Relaxed structures from a DFT study of these cases:
- a 2-atom Ti cluster on bare GaN(10-10)
- a single Ti adatom on bare GaN(10-10)
- a 3-atom Ti cluster on bare GaN(10-10)
- a 4-atom Ti cluster on bare GaN(10-10)
- a 5-atom Ti cluster on bare GaN(10-10)
- a 6-atom Ti cluster on bare GaN(10-10)

They can include metastable forms and reference structures, such as a clean host or a free molecule. Learned potentials proposed many of the starting structures, and made any amorphous part.

A slab (Ga48N48Ti5, net moment 1.9 μB), relaxed in rev-vdW-DF2 with the first 48 atoms held:
101
Lattice="10.8451 0 0 -4.9375 9.0948 0 0 0 27.6" pbc="T T F"
N 8.517 0.959 2
N 0.464 2.475 2
N 3.256 3.991 2
N 6.048 5.507 2
N -2.005 7.022 2
N 0.787 8.538 2
Ga 1.319 0.9 2.248
Ga 4.111 2.416 2.248
Ga 6.903 3.932 2.248
Ga -1.15 5.448 2.248
Ga 1.642 6.964 2.248
Ga 4.434 8.479 2.248
Ga 6.825 0.746 2.797
Ga -1.228 2.262 2.797
Ga 1.564 3.778 2.797
Ga 4.356 5.293 2.797
Ga -3.697 6.809 2.797
Ga -0.904 8.325 2.797
N 3.105 0.939 2.882
N 5.898 2.455 2.882
N -2.156 3.97 2.882
N 0.637 5.486 2.882
N 3.429 7.002 2.882
N -4.624 8.518 2.882
N 7.118 0.207 4.729
N -0.935 1.723 4.729
N 1.857 3.238 4.729
N 4.649 4.754 4.729
N -3.404 6.27 4.729
N -0.612 7.786 4.729
Ga -0.011 0.02 4.779
Ga 2.781 1.536 4.779
Ga 5.573 3.052 4.779
Ga -2.48 4.567 4.779
Ga 0.312 6.083 4.779
Ga 3.105 7.599 4.779
N 1.699 0.199 5.649
Ga 8.215 1.514 5.622
N 4.491 1.715 5.649
Ga 0.162 3.03 5.622
N 7.284 3.231 5.649
Ga 2.955 4.546 5.622
N -0.77 4.747 5.649
Ga 5.747 6.062 5.622
N 2.023 6.263 5.649
Ga -2.306 7.578 5.622
N 4.815 7.778 5.649
Ga 0.486 9.093 5.622
Ga 1.4 0.751 7.498
N 8.496 0.959 7.511
Ga 4.204 2.292 7.536
N 0.474 2.456 7.473
Ga 6.944 3.775 7.524
N 3.267 4.008 7.511
Ga -1.09 5.337 7.461
N 6.033 5.508 7.506
Ga 1.751 6.844 7.524
N -2.016 7.043 7.488
Ga 4.487 8.334 7.536
N 0.794 8.551 7.507
N -2.139 3.97 8.344
N 0.628 5.471 8.344
N 3.082 0.968 8.447
Ga -1.204 2.264 8.405
Ga 1.549 3.759 8.405
Ga 7.129 6.826 8.428
Ga -0.908 8.35 8.429
N -4.636 8.553 8.447
Ga 6.799 0.762 8.478
N 5.871 2.491 8.544
Ga 4.357 5.324 8.478
N 3.413 7.044 8.544
Ga -2.422 4.517 10.137
Ga 0.324 6.007 10.137
N 7.445 6.202 10.232
N -0.558 7.746 10.233
Ga 10.79 0.079 10.258
Ga 2.756 1.606 10.258
N -0.915 1.809 10.296
N 1.773 3.269 10.296
N 7.122 0.237 10.392
N 4.621 4.767 10.392
Ga 5.541 3.023 10.507
Ga 3.147 7.611 10.506
Ga 8.18 1.704 11.006
Ga 2.815 4.679 11.006
Ga -2.29 7.545 11.159
N 1.676 0.244 11.335
N 7.329 3.352 11.307
N 1.897 6.291 11.307
N 4.364 1.698 11.361
N -0.949 5.077 11.414
Ga 5.759 6.012 11.43
N 4.898 7.876 11.361
Ga 0.521 9.056 11.43
Ga 0.182 2.992 11.77
Ti -2.74 5.354 12.527
Ti -0.206 6.731 12.526
Ti 3.238 0.535 12.714
Ti -4.358 8.189 12.714
Ti -2.177 7.337 13.909

A slab (Ga48N48Ti6, net moment 4 μB), relaxed in r2SCAN+rVV10 with the first 48 atoms held:
102
Lattice="10.8451 0 0 -4.9375 9.0948 0 0 0 27.6" pbc="T T F"
N 8.517 0.959 2
N 0.464 2.475 2
N 3.256 3.991 2
N 6.048 5.507 2
N -2.005 7.022 2
N 0.787 8.538 2
Ga 1.319 0.9 2.248
Ga 4.111 2.416 2.248
Ga 6.903 3.932 2.248
Ga -1.15 5.448 2.248
Ga 1.642 6.964 2.248
Ga 4.434 8.479 2.248
Ga 6.825 0.746 2.797
Ga -1.228 2.262 2.797
Ga 1.564 3.778 2.797
Ga 4.356 5.293 2.797
Ga -3.697 6.809 2.797
Ga -0.904 8.325 2.797
N 3.105 0.939 2.882
N 5.898 2.455 2.882
N -2.156 3.97 2.882
N 0.637 5.486 2.882
N 3.429 7.002 2.882
N -4.624 8.518 2.882
N 7.118 0.207 4.729
N -0.935 1.723 4.729
N 1.857 3.238 4.729
N 4.649 4.754 4.729
N -3.404 6.27 4.729
N -0.612 7.786 4.729
Ga -0.011 0.02 4.779
Ga 2.781 1.536 4.779
Ga 5.573 3.052 4.779
Ga -2.48 4.567 4.779
Ga 0.312 6.083 4.779
Ga 3.105 7.599 4.779
N 1.699 0.199 5.649
Ga 8.215 1.514 5.622
N 4.491 1.715 5.649
Ga 0.162 3.03 5.622
N 7.284 3.231 5.649
Ga 2.955 4.546 5.622
N -0.77 4.747 5.649
Ga 5.747 6.062 5.622
N 2.023 6.263 5.649
Ga -2.306 7.578 5.622
N 4.815 7.778 5.649
Ga 0.486 9.093 5.622
Ga 1.435 0.802 7.489
N 8.521 0.975 7.465
Ga 4.147 2.29 7.495
N 0.48 2.498 7.507
Ga 6.974 3.798 7.468
N 3.233 4.006 7.495
Ga -1.065 5.313 7.494
N 6.037 5.491 7.465
Ga 1.695 6.813 7.515
N -1.983 7.036 7.493
Ga 4.484 8.353 7.455
N 0.765 8.528 7.47
Ga 6.8 0.766 8.344
N 5.88 2.479 8.344
Ga 7.138 6.789 8.339
N -4.609 8.503 8.259
Ga -1.223 2.271 8.412
N 8.671 3.978 8.387
Ga 4.338 5.322 8.417
N 3.424 7.031 8.37
Ga -0.899 8.375 8.444
N 3.096 0.992 8.495
Ga 1.57 3.802 8.5
N 0.594 5.506 8.46
Ga -4.862 9.054 10.021
N 7.088 0.186 10.113
Ga 5.514 3.082 10.111
N 9.953 1.639 10.232
Ga -2.483 4.585 10.187
N 4.655 4.785 10.237
N 7.432 6.275 10.213
Ga 3.113 7.634 10.183
Ga 0.182 6.025 10.318
N -0.63 7.818 10.347
Ga 2.829 1.573 10.441
N 1.906 3.292 10.372
Ga -2.426 7.732 10.925
N 1.952 6.34 11.026
Ga 8.171 1.387 11.139
N 4.858 7.882 11.107
N 1.597 0.24 11.205
N 7.254 3.267 11.188
N 4.606 1.782 11.264
Ga 0.228 3.044 11.335
N -0.894 4.696 11.268
Ga 3.044 4.612 11.429
Ga 5.864 5.891 11.405
Ga 0.628 9.041 11.413
Ti 10.377 0.738 12.401
Ti 6.041 2.384 12.555
Ti 8.813 3.478 12.667
Ti 1.908 6.701 12.837
Ti 4.425 7.436 12.874
Ti 7.594 0.335 13.507

A slab (Ga48N48Ti6, net moment 8 μB), relaxed in r2SCAN+rVV10 with the first 48 atoms held:
102
Lattice="10.8451 0 0 -4.9375 9.0948 0 0 0 27.6" pbc="T T F"
N 8.517 0.959 2
N 0.464 2.475 2
N 3.256 3.991 2
N 6.048 5.507 2
N -2.005 7.022 2
N 0.787 8.538 2
Ga 1.319 0.9 2.248
Ga 4.111 2.416 2.248
Ga 6.903 3.932 2.248
Ga -1.15 5.448 2.248
Ga 1.642 6.964 2.248
Ga 4.434 8.479 2.248
Ga 6.825 0.746 2.797
Ga -1.228 2.262 2.797
Ga 1.564 3.778 2.797
Ga 4.356 5.293 2.797
Ga -3.697 6.809 2.797
Ga -0.904 8.325 2.797
N 3.105 0.939 2.882
N 5.898 2.455 2.882
N -2.156 3.97 2.882
N 0.637 5.486 2.882
N 3.429 7.002 2.882
N -4.624 8.518 2.882
N 7.118 0.207 4.729
N -0.935 1.723 4.729
N 1.857 3.238 4.729
N 4.649 4.754 4.729
N -3.404 6.27 4.729
N -0.612 7.786 4.729
Ga -0.011 0.02 4.779
Ga 2.781 1.536 4.779
Ga 5.573 3.052 4.779
Ga -2.48 4.567 4.779
Ga 0.312 6.083 4.779
Ga 3.105 7.599 4.779
N 1.699 0.199 5.649
Ga 8.215 1.514 5.622
N 4.491 1.715 5.649
Ga 0.162 3.03 5.622
N 7.284 3.231 5.649
Ga 2.955 4.546 5.622
N -0.77 4.747 5.649
Ga 5.747 6.062 5.622
N 2.023 6.263 5.649
Ga -2.306 7.578 5.622
N 4.815 7.778 5.649
Ga 0.486 9.093 5.622
Ga 1.402 0.785 7.472
N 8.499 0.968 7.479
Ga 4.206 2.298 7.501
N 0.461 2.484 7.469
Ga 6.963 3.804 7.496
N 3.265 3.998 7.485
Ga -1.09 5.331 7.474
N 6.04 5.51 7.479
Ga 1.705 6.828 7.482
N -2.017 7.031 7.478
Ga 4.486 8.35 7.472
N 0.782 8.541 7.479
N -4.634 8.54 8.326
Ga 6.8 0.768 8.42
N 3.116 0.959 8.384
Ga -1.246 2.296 8.391
Ga 1.563 3.787 8.398
N -2.168 4.014 8.398
N 0.611 5.489 8.391
Ga 7.126 6.827 8.405
N 3.414 6.998 8.37
Ga -0.91 8.326 8.416
N 5.898 2.493 8.459
Ga 4.368 5.285 8.453
Ga -0.022 0.059 10.096
N 7.067 0.172 10.236
Ga 2.845 1.551 10.189
N -0.934 1.742 10.189
N 1.882 3.241 10.218
Ga -2.5 4.625 10.185
Ga 0.311 6.024 10.204
N 7.399 6.288 10.249
Ga 3.055 7.57 10.161
N -0.63 7.729 10.235
Ga 5.669 3.035 10.341
N 4.703 4.731 10.294
N 1.679 0.21 11.011
N 4.774 7.865 10.983
N 2.037 6.196 11.102
N 4.534 1.664 11.217
Ga 8.303 1.224 11.294
Ga 0.322 2.843 11.329
N 7.401 3.26 11.276
N -0.825 4.758 11.33
Ga -2.33 7.544 11.301
Ga 3.032 4.435 11.366
Ga 5.766 6.014 11.381
Ga 0.509 8.904 11.408
Ti 8.812 3.419 12.525
Ti 1.344 0.585 12.777
Ti 3.764 2.251 12.846
Ti -0.776 6.051 12.846
Ti 1.875 6.898 12.841
Ti 4.743 8.057 12.787

A slab (Ga48N48Ti6, net moment 6 μB), relaxed in r2SCAN+rVV10 with the first 48 atoms held:
102
Lattice="10.8451 0 0 -4.9375 9.0948 0 0 0 27.6" pbc="T T F"
N 8.517 0.959 2
N 0.464 2.475 2
N 3.256 3.991 2
N 6.048 5.507 2
N -2.005 7.022 2
N 0.787 8.538 2
Ga 1.319 0.9 2.248
Ga 4.111 2.416 2.248
Ga 6.903 3.932 2.248
Ga -1.15 5.448 2.248
Ga 1.642 6.964 2.248
Ga 4.434 8.479 2.248
Ga 6.825 0.746 2.797
Ga -1.228 2.262 2.797
Ga 1.564 3.778 2.797
Ga 4.356 5.293 2.797
Ga -3.697 6.809 2.797
Ga -0.904 8.325 2.797
N 3.105 0.939 2.882
N 5.898 2.455 2.882
N -2.156 3.97 2.882
N 0.637 5.486 2.882
N 3.429 7.002 2.882
N -4.624 8.518 2.882
N 7.118 0.207 4.729
N -0.935 1.723 4.729
N 1.857 3.238 4.729
N 4.649 4.754 4.729
N -3.404 6.27 4.729
N -0.612 7.786 4.729
Ga -0.011 0.02 4.779
Ga 2.781 1.536 4.779
Ga 5.573 3.052 4.779
Ga -2.48 4.567 4.779
Ga 0.312 6.083 4.779
Ga 3.105 7.599 4.779
N 1.699 0.199 5.649
Ga 8.215 1.514 5.622
N 4.491 1.715 5.649
Ga 0.162 3.03 5.622
N 7.284 3.231 5.649
Ga 2.955 4.546 5.622
N -0.77 4.747 5.649
Ga 5.747 6.062 5.622
N 2.023 6.263 5.649
Ga -2.306 7.578 5.622
N 4.815 7.778 5.649
Ga 0.486 9.093 5.622
Ga 1.374 0.749 7.516
N 8.538 0.972 7.491
Ga 4.162 2.289 7.458
N 0.442 2.463 7.468
Ga 7.017 3.832 7.491
N 3.262 4.006 7.466
Ga -1.113 5.324 7.497
N 6.066 5.529 7.506
Ga 1.712 6.829 7.468
N -2.026 7.04 7.495
Ga 4.519 8.346 7.49
N 0.775 8.523 7.465
Ga 6.812 0.73 8.334
N 5.911 2.442 8.268
Ga 1.537 3.796 8.336
N 0.62 5.51 8.345
N 3.1 0.969 8.379
Ga -1.225 2.313 8.436
Ga 4.367 5.301 8.412
N 3.414 7.008 8.38
Ga -0.922 8.353 8.422
N -2.166 4.023 8.494
Ga -3.69 6.834 8.496
N 6.177 8.537 8.457
Ga 5.662 2.983 10.04
N 1.815 3.221 10.115
Ga 0.259 6.103 10.119
N 7.11 0.214 10.203
Ga 2.789 1.572 10.196
N 4.7 4.669 10.233
Ga 3.101 7.623 10.169
N -0.599 7.809 10.241
N 9.892 1.751 10.339
Ga 5.766 9.057 10.31
Ga -2.436 4.606 10.442
N -3.351 6.33 10.365
Ga 8.097 1.667 10.925
N 1.62 0.282 11.026
N 4.526 1.82 11.125
Ga 2.915 4.441 11.084
N 7.189 3.268 11.209
N 2.011 6.288 11.173
N -0.661 4.816 11.263
N 4.681 7.74 11.267
Ga 0.276 2.985 11.387
Ga 5.843 6.096 11.37
Ga -2.213 7.636 11.429
Ga 0.62 8.904 11.401
Ti 5.071 3.804 12.4
Ti 0.778 5.397 12.598
Ti 3.557 6.531 12.622
Ti 1.602 0.578 12.845
Ti 4.14 1.343 12.896
Ti 2.394 3.324 13.519

A slab (Ga48N48Ti6, net moment 2 μB), relaxed in r2SCAN+rVV10 with the first 48 atoms held:
102
Lattice="10.8451 0 0 -4.9375 9.0948 0 0 0 27.6" pbc="T T F"
N 8.517 0.959 2
N 0.464 2.475 2
N 3.256 3.991 2
N 6.048 5.507 2
N -2.005 7.022 2
N 0.787 8.538 2
Ga 1.319 0.9 2.248
Ga 4.111 2.416 2.248
Ga 6.903 3.932 2.248
Ga -1.15 5.448 2.248
Ga 1.642 6.964 2.248
Ga 4.434 8.479 2.248
Ga 6.825 0.746 2.797
Ga -1.228 2.262 2.797
Ga 1.564 3.778 2.797
Ga 4.356 5.293 2.797
Ga -3.697 6.809 2.797
Ga -0.904 8.325 2.797
N 3.105 0.939 2.882
N 5.898 2.455 2.882
N -2.156 3.97 2.882
N 0.637 5.486 2.882
N 3.429 7.002 2.882
N -4.624 8.518 2.882
N 7.118 0.207 4.729
N -0.935 1.723 4.729
N 1.857 3.238 4.729
N 4.649 4.754 4.729
N -3.404 6.27 4.729
N -0.612 7.786 4.729
Ga -0.011 0.02 4.779
Ga 2.781 1.536 4.779
Ga 5.573 3.052 4.779
Ga -2.48 4.567 4.779
Ga 0.312 6.083 4.779
Ga 3.105 7.599 4.779
N 1.699 0.199 5.649
Ga 8.215 1.514 5.622
N 4.491 1.715 5.649
Ga 0.162 3.03 5.622
N 7.284 3.231 5.649
Ga 2.955 4.546 5.622
N -0.77 4.747 5.649
Ga 5.747 6.062 5.622
N 2.023 6.263 5.649
Ga -2.306 7.578 5.622
N 4.815 7.778 5.649
Ga 0.486 9.093 5.622
Ga 1.36 0.741 7.483
N 8.501 0.961 7.494
Ga 4.192 2.288 7.465
N 0.446 2.465 7.464
Ga 6.972 3.792 7.509
N 3.261 3.995 7.455
Ga -1.087 5.33 7.5
N 6.052 5.51 7.479
Ga 1.713 6.865 7.464
N -2.015 7.033 7.49
Ga 4.528 8.365 7.498
N 0.794 8.563 7.487
N 3.106 0.929 8.312
Ga 1.522 3.852 8.281
Ga 9.605 2.248 8.42
N 5.865 2.454 8.417
N -2.159 3.98 8.411
Ga 4.351 5.313 8.386
N 0.637 5.553 8.371
Ga 7.136 6.828 8.438
N 3.425 7.031 8.36
Ga -0.882 8.304 8.448
Ga 6.814 0.757 8.469
N 6.205 8.541 8.471
Ga 2.679 1.554 10.01
N 1.769 3.287 10.086
Ga 3.124 7.634 10.142
Ga -2.473 4.587 10.23
N 4.66 4.706 10.179
Ga 0.477 6.11 10.247
N 9.921 1.608 10.254
Ga 5.533 2.982 10.25
N -3.409 6.285 10.269
N -0.525 7.767 10.261
N 7.107 0.219 10.351
Ga 5.927 8.978 10.4
N -0.647 4.72 11.016
Ti 0.189 2.945 11.135
N 7.26 3.189 11.065
N 1.799 0.246 11.202
N 2.227 6.143 11.161
N 4.084 2.12 11.262
Ti 3.116 4.192 11.252
N 4.756 7.676 11.262
Ga 8.279 1.47 11.379
Ga 5.834 5.895 11.365
Ga -2.158 7.401 11.43
Ga 0.506 8.953 11.548
Ti 2.951 1.12 12.481
Ti 3.553 6.654 12.487
Ti -1.135 5.079 12.807
Ti 7.497 3.685 12.862
Ga 1.404 3.048 13.465
Ga -1.131 2.61 13.629

A slab (Ga48N48Ti6, net moment 7.5 μB), relaxed in PBEsol with the first 48 atoms held:
102
Lattice="10.8451 0 0 -4.9375 9.0948 0 0 0 27.6" pbc="T T F"
N 8.517 0.959 2
N 0.464 2.475 2
N 3.256 3.991 2
N 6.048 5.507 2
N -2.005 7.022 2
N 0.787 8.538 2
Ga 1.319 0.9 2.248
Ga 4.111 2.416 2.248
Ga 6.903 3.932 2.248
Ga -1.15 5.448 2.248
Ga 1.642 6.964 2.248
Ga 4.434 8.479 2.248
Ga 6.825 0.746 2.797
Ga -1.228 2.262 2.797
Ga 1.564 3.778 2.797
Ga 4.356 5.293 2.797
Ga -3.697 6.809 2.797
Ga -0.904 8.325 2.797
N 3.105 0.939 2.882
N 5.898 2.455 2.882
N -2.156 3.97 2.882
N 0.637 5.486 2.882
N 3.429 7.002 2.882
N -4.624 8.518 2.882
N 7.118 0.207 4.729
N -0.935 1.723 4.729
N 1.857 3.238 4.729
N 4.649 4.754 4.729
N -3.404 6.27 4.729
N -0.612 7.786 4.729
Ga -0.011 0.02 4.779
Ga 2.781 1.536 4.779
Ga 5.573 3.052 4.779
Ga -2.48 4.567 4.779
Ga 0.312 6.083 4.779
Ga 3.105 7.599 4.779
N 1.699 0.199 5.649
Ga 8.215 1.514 5.622
N 4.491 1.715 5.649
Ga 0.162 3.03 5.622
N 7.284 3.231 5.649
Ga 2.955 4.546 5.622
N -0.77 4.747 5.649
Ga 5.747 6.062 5.622
N 2.023 6.263 5.649
Ga -2.306 7.578 5.622
N 4.815 7.778 5.649
Ga 0.486 9.093 5.622
Ga 1.402 0.787 7.476
N 8.498 0.968 7.481
Ga 4.206 2.301 7.507
N 0.461 2.486 7.471
Ga 6.961 3.803 7.496
N 3.264 4.002 7.489
Ga -1.088 5.331 7.479
N 6.037 5.509 7.483
Ga 1.704 6.828 7.487
N -2.016 7.033 7.482
Ga 4.487 8.35 7.475
N 0.783 8.543 7.483
N -4.633 8.539 8.331
Ga 6.801 0.771 8.427
N 3.116 0.961 8.394
Ga -1.243 2.288 8.398
Ga 1.562 3.79 8.405
N -2.168 4.008 8.398
N 0.609 5.493 8.405
Ga 7.125 6.826 8.407
N 3.416 6.998 8.378
Ga -0.908 8.328 8.425
N 5.897 2.495 8.469
Ga 4.369 5.282 8.469
Ga -0.011 0.044 10.112
N 7.069 0.185 10.249
Ga 2.842 1.546 10.203
N -0.926 1.726 10.196
N 1.884 3.24 10.225
Ga 8.318 4.617 10.178
Ga 0.297 6.033 10.226
Ga 3.051 7.583 10.163
N -0.624 7.74 10.249
N 4.705 4.724 10.317
N 7.391 6.288 10.253
Ga 5.684 3.037 10.358
N 1.695 0.182 11.02
N 4.773 7.853 10.993
N 2.049 6.18 11.09
N 4.539 1.664 11.229
Ga 8.319 1.227 11.335
Ga 0.333 2.811 11.335
N 7.416 3.246 11.293
N -0.833 4.756 11.312
Ga -2.311 7.51 11.321
Ga 3.051 4.393 11.4
Ga 5.776 6.004 11.418
Ga 0.535 8.884 11.438
Ti 8.87 3.469 12.498
Ti 1.436 0.661 12.761
Ti 3.783 2.16 12.848
Ti 1.902 6.807 12.806
Ti 4.625 8.048 12.768
Ti -0.895 5.906 12.877

A slab (Ga48N48Ti6, net moment 7.5 μB), relaxed in rev-vdW-DF2 with the first 48 atoms held:
102
Lattice="10.8451 0 0 -4.9375 9.0948 0 0 0 27.6" pbc="T T F"
N 8.517 0.959 2
N 0.464 2.475 2
N 3.256 3.991 2
N 6.048 5.507 2
N -2.005 7.022 2
N 0.787 8.538 2
Ga 1.319 0.9 2.248
Ga 4.111 2.416 2.248
Ga 6.903 3.932 2.248
Ga -1.15 5.448 2.248
Ga 1.642 6.964 2.248
Ga 4.434 8.479 2.248
Ga 6.825 0.746 2.797
Ga -1.228 2.262 2.797
Ga 1.564 3.778 2.797
Ga 4.356 5.293 2.797
Ga -3.697 6.809 2.797
Ga -0.904 8.325 2.797
N 3.105 0.939 2.882
N 5.898 2.455 2.882
N -2.156 3.97 2.882
N 0.637 5.486 2.882
N 3.429 7.002 2.882
N -4.624 8.518 2.882
N 7.118 0.207 4.729
N -0.935 1.723 4.729
N 1.857 3.238 4.729
N 4.649 4.754 4.729
N -3.404 6.27 4.729
N -0.612 7.786 4.729
Ga -0.011 0.02 4.779
Ga 2.781 1.536 4.779
Ga 5.573 3.052 4.779
Ga -2.48 4.567 4.779
Ga 0.312 6.083 4.779
Ga 3.105 7.599 4.779
N 1.699 0.199 5.649
Ga 8.215 1.514 5.622
N 4.491 1.715 5.649
Ga 0.162 3.03 5.622
N 7.284 3.231 5.649
Ga 2.955 4.546 5.622
N -0.77 4.747 5.649
Ga 5.747 6.062 5.622
N 2.023 6.263 5.649
Ga -2.306 7.578 5.622
N 4.815 7.778 5.649
Ga 0.486 9.093 5.622
Ga 1.403 0.784 7.492
N 8.499 0.969 7.495
Ga 4.203 2.297 7.523
N 0.461 2.489 7.487
Ga 6.963 3.799 7.513
N 3.26 4.003 7.506
Ga -1.084 5.328 7.497
N 6.037 5.509 7.497
Ga 1.704 6.825 7.506
N -2.014 7.034 7.496
Ga 4.488 8.347 7.491
N 0.782 8.545 7.498
N 3.112 0.961 8.43
Ga -1.24 2.283 8.433
Ga 1.562 3.787 8.447
N -2.167 4.007 8.432
N 0.608 5.495 8.448
Ga 7.13 6.822 8.44
N 3.415 6.999 8.412
N -4.633 8.538 8.365
Ga 6.805 0.766 8.462
N 5.895 2.494 8.498
Ga 4.37 5.28 8.5
Ga -0.906 8.325 8.462
Ga -0.01 0.036 10.156
Ga 2.834 1.548 10.248
N -0.926 1.725 10.243
Ga 8.322 4.616 10.222
Ga 3.056 7.577 10.211
N 7.074 0.188 10.296
N 1.874 3.246 10.282
Ga 0.295 6.036 10.283
N 7.396 6.294 10.297
N -0.625 7.752 10.3
Ga 5.672 3.043 10.391
N 4.695 4.733 10.36
N 1.687 0.194 11.109
N 4.766 7.866 11.079
N 2.038 6.203 11.187
N 4.525 1.679 11.299
Ga 8.325 1.224 11.409
Ga 0.322 2.803 11.42
N 7.39 3.267 11.353
N -0.843 4.762 11.403
Ga -2.302 7.502 11.404
Ga 3.047 4.4 11.476
Ga 5.792 5.984 11.504
Ga 0.542 8.894 11.508
Ti 8.815 3.484 12.591
Ti 1.391 0.649 12.857
Ti 3.819 2.196 12.937
Ti 1.878 6.862 12.909
Ti 4.671 8.043 12.872
Ti -0.902 5.891 12.995

A slab (Ga48N48Ti6, net moment 2 μB), relaxed in PBEsol with the first 48 atoms held:
102
Lattice="10.8451 0 0 -4.9375 9.0948 0 0 0 27.6" pbc="T T F"
N 8.517 0.959 2
N 0.464 2.475 2
N 3.256 3.991 2
N 6.048 5.507 2
N -2.005 7.022 2
N 0.787 8.538 2
Ga 1.319 0.9 2.248
Ga 4.111 2.416 2.248
Ga 6.903 3.932 2.248
Ga -1.15 5.448 2.248
Ga 1.642 6.964 2.248
Ga 4.434 8.479 2.248
Ga 6.825 0.746 2.797
Ga -1.228 2.262 2.797
Ga 1.564 3.778 2.797
Ga 4.356 5.293 2.797
Ga -3.697 6.809 2.797
Ga -0.904 8.325 2.797
N 3.105 0.939 2.882
N 5.898 2.455 2.882
N -2.156 3.97 2.882
N 0.637 5.486 2.882
N 3.429 7.002 2.882
N -4.624 8.518 2.882
N 7.118 0.207 4.729
N -0.935 1.723 4.729
N 1.857 3.238 4.729
N 4.649 4.754 4.729
N -3.404 6.27 4.729
N -0.612 7.786 4.729
Ga -0.011 0.02 4.779
Ga 2.781 1.536 4.779
Ga 5.573 3.052 4.779
Ga -2.48 4.567 4.779
Ga 0.312 6.083 4.779
Ga 3.105 7.599 4.779
N 1.699 0.199 5.649
Ga 8.215 1.514 5.622
N 4.491 1.715 5.649
Ga 0.162 3.03 5.622
N 7.284 3.231 5.649
Ga 2.955 4.546 5.622
N -0.77 4.747 5.649
Ga 5.747 6.062 5.622
N 2.023 6.263 5.649
Ga -2.306 7.578 5.622
N 4.815 7.778 5.649
Ga 0.486 9.093 5.622
Ga 1.37 0.748 7.517
N 8.539 0.97 7.499
Ga 4.16 2.29 7.459
N 0.431 2.457 7.458
Ga 7.022 3.838 7.493
N 3.264 4.013 7.473
Ga -1.11 5.326 7.501
N 6.057 5.53 7.523
Ga 1.715 6.829 7.474
N -2.024 7.04 7.496
Ga 4.519 8.343 7.498
N 0.78 8.523 7.47
Ga 6.816 0.728 8.348
N 5.918 2.442 8.258
Ga 1.526 3.795 8.316
N 3.103 0.957 8.364
N 0.62 5.518 8.363
N 3.412 7.009 8.409
Ga -0.916 8.349 8.432
Ga -1.222 2.308 8.453
N -2.158 4.024 8.503
Ga 4.362 5.297 8.453
Ga -3.686 6.839 8.499
N 6.173 8.538 8.473
Ga 5.681 2.96 10.034
N 1.779 3.169 10.06
Ga 0.262 6.13 10.141
N 7.091 0.233 10.239
Ga 2.796 1.554 10.181
Ga 3.079 7.645 10.19
N 4.684 4.635 10.282
N -0.586 7.833 10.263
Ga 5.76 9.065 10.331
N -0.955 1.758 10.369
Ga -2.411 4.608 10.444
N -3.31 6.343 10.36
N 1.625 0.269 11.028
Ga 8.092 1.686 10.95
N 4.534 1.819 11.09
Ga 2.826 4.344 11.108
N 7.188 3.3 11.226
N 2.035 6.279 11.217
N -0.633 4.825 11.299
N 4.67 7.733 11.303
Ga 0.338 2.954 11.438
Ga 5.937 6.165 11.417
Ga -2.182 7.641 11.479
Ga 0.561 8.988 11.465
Ti 5.018 3.972 12.278
Ti 3.589 6.457 12.539
Ti 0.8 5.368 12.578
Ti 1.644 0.673 12.812
Ti 4.014 1.558 12.88
Ti 2.401 3.53 13.509

A slab (Ga48N48Ti6, net moment 4 μB), relaxed in rev-vdW-DF2 with the first 48 atoms held:
102
Lattice="10.8451 0 0 -4.9375 9.0948 0 0 0 27.6" pbc="T T F"
N 8.517 0.959 2
N 0.464 2.475 2
N 3.256 3.991 2
N 6.048 5.507 2
N -2.005 7.022 2
N 0.787 8.538 2
Ga 1.319 0.9 2.248
Ga 4.111 2.416 2.248
Ga 6.903 3.932 2.248
Ga -1.15 5.448 2.248
Ga 1.642 6.964 2.248
Ga 4.434 8.479 2.248
Ga 6.825 0.746 2.797
Ga -1.228 2.262 2.797
Ga 1.564 3.778 2.797
Ga 4.356 5.293 2.797
Ga -3.697 6.809 2.797
Ga -0.904 8.325 2.797
N 3.105 0.939 2.882
N 5.898 2.455 2.882
N -2.156 3.97 2.882
N 0.637 5.486 2.882
N 3.429 7.002 2.882
N -4.624 8.518 2.882
N 7.118 0.207 4.729
N -0.935 1.723 4.729
N 1.857 3.238 4.729
N 4.649 4.754 4.729
N -3.404 6.27 4.729
N -0.612 7.786 4.729
Ga -0.011 0.02 4.779
Ga 2.781 1.536 4.779
Ga 5.573 3.052 4.779
Ga -2.48 4.567 4.779
Ga 0.312 6.083 4.779
Ga 3.105 7.599 4.779
N 1.699 0.199 5.649
Ga 8.215 1.514 5.622
N 4.491 1.715 5.649
Ga 0.162 3.03 5.622
N 7.284 3.231 5.649
Ga 2.955 4.546 5.622
N -0.77 4.747 5.649
Ga 5.747 6.062 5.622
N 2.023 6.263 5.649
Ga -2.306 7.578 5.622
N 4.815 7.778 5.649
Ga 0.486 9.093 5.622
Ga 1.371 0.746 7.535
N 8.539 0.971 7.513
Ga 4.162 2.288 7.475
N 0.435 2.463 7.481
Ga 7.02 3.831 7.511
N 3.259 4.011 7.486
Ga -1.111 5.321 7.515
N 6.061 5.531 7.53
Ga 1.717 6.828 7.486
N -2.025 7.042 7.513
Ga 4.525 8.342 7.516
N 0.777 8.525 7.484
N 5.913 2.443 8.302
Ga 6.817 0.727 8.379
N 3.1 0.966 8.404
Ga 1.534 3.788 8.372
N 0.621 5.516 8.393
N 3.412 7.008 8.436
Ga -1.22 2.302 8.489
N -2.16 4.021 8.535
Ga 4.366 5.292 8.467
Ga -3.685 6.832 8.536
Ga -0.919 8.353 8.465
N 6.178 8.54 8.514
Ga 5.671 2.968 10.091
N 1.796 3.193 10.145
Ga 2.801 1.552 10.235
Ga 0.251 6.146 10.162
Ga 3.088 7.64 10.227
N 7.096 0.231 10.275
N 4.69 4.653 10.307
N -0.604 7.845 10.311
N -0.947 1.757 10.415
N -3.335 6.33 10.411
Ga 5.78 9.058 10.393
Ga -2.426 4.597 10.485
Ga 8.103 1.67 11.035
N 1.631 0.295 11.138
N 4.531 1.826 11.191
Ga 2.868 4.38 11.182
N 7.182 3.289 11.301
N 2.008 6.313 11.299
N -0.644 4.839 11.357
Ga 5.887 6.083 11.446
N 4.67 7.726 11.37
Ga 0.344 2.926 11.54
Ga 0.589 8.961 11.537
Ga -2.192 7.601 11.59
Ti 5.015 3.865 12.432
Ti 0.727 5.441 12.613
Ti 3.585 6.5 12.634
Ti 1.634 0.667 12.945
Ti 4.041 1.502 12.996
Ti 2.404 3.514 13.602
